crystal	case	method	remark	result
wurtzite-type CoO(0001) surface with a bridging OH coverage of 5.7 nm⁻² (model of the native oxide of Co)	inhibitor layer of ethanol (bound by EtOH + OH* → C2H5O* + H2O), 1.40 nm² periodic slab model	HSE06-D3(BJ)//r²SCAN+rVV10	r2SCAN+rVV10 missed its lab check on layers' densities and losses	ΔE per molecule added, θ = 0 → 0.7 nm⁻² -0.12 eV
uncovered cubic TaN(100) in a distorted form	inhibitor layer of bis(dimethylamino)dimethylsilane (bound by SiMe2(NMe2)2 → SiC4H12N* + C2H6N*), 1.54 nm² periodic slab model	optB88-vdW//r²SCAN+rVV10	r2SCAN+rVV10 missed its lab check on layers' densities and losses; its electronic state is in doubt	ΔE per molecule added, θ = 0 → 0.6 nm⁻² -2.48 eV
bare ruthenium(10-10)	inhibitor layer of aniline (bound by aniline → C6H6N* + ½ H2), 0.92 nm² periodic slab model	r²SCAN+rVV10	this method missed its lab check on layers' densities and losses; this form may be reached only by further steps	ΔE per molecule added, θ = 0 → 1.1 nm⁻² -3.13 eV
bare W(110)	inhibitor layer of 1,2-ethanedithiol (bound by ethanedithiol → C2H5S2* + ½ H2), 1.48 nm² cell	RPBE//r²SCAN+rVV10	r2SCAN+rVV10 missed its lab check on layers' densities and losses	ΔE per molecule added, θ = 0 → 0.7 nm⁻² -2.27 eV
Si0.5Ge0.5(100) carrying OH on the Si and H on the Ge of each dimer, alternately on either side of the row	inhibitor layer of butanethiol (bound by BuSH → C4H9S* + H*, opening a bond of the surface), 1.22 nm² periodic slab model	r²SCAN+rVV10	this method missed its lab check on layers' densities and losses; this layer may not form	ΔE per molecule added, θ = 0 → 0.8 nm⁻² -0.94 eV
hydroxylated (-111) surface of monoclinic HfO2 with terminal and bridging OH coverages of 2.3 and 2.3 nm⁻², respectively	inhibitor layer of butanethiol (bound by BuSH + OH* → C4H9S* + H2O), 1.31 nm² periodic slab model	optB88-vdW//r²SCAN+rVV10	r2SCAN+rVV10 missed its lab check on layers' densities and losses	ΔE per molecule added, θ = 0 → 0.8 nm⁻² -0.33 eV
bare molybdenum(110)	inhibitor layer of (dimethylamino)dimethyl(3,3,3-trifluoropropyl)silane (bound by SiMe2(C2H4CF3)(NMe2) → SiC7H15NF3* + ½ H2), 1.54 nm² periodic slab model	rev-vdW-DF2//r²SCAN+rVV10	r2SCAN+rVV10 missed its lab check on layers' densities and losses	ΔE per molecule added, θ = 0 → 0.7 nm⁻² -1.51 eV
bare (100) face of TiN	inhibitor layer of 1-hexene (bound by BuCHCH2 → C6H11* + ½ H2), 1.78 nm² periodic slab model	optB88-vdW//r²SCAN+rVV10	r2SCAN+rVV10 missed its lab check on layers' densities and losses; this layer may not form	ΔE per molecule added, θ = 0 → 0.6 nm⁻² -0.66 eV